Computed values

compound, space group, system, theory, remark, "shortest Zn–O bond length, q = -1 [Å]", Zn dopant offset from the lattice site at q = -1 [Å], "shortest Zn–O bond length, q = -4 [Å]", Zn dopant offset from the lattice site at q = -4 [Å]
tungstia (WO3), P21/c, zinc dopant on a tungsten site, HSE06, this charge state isn't settled, 1.91, 0.53, 1.98, 0.07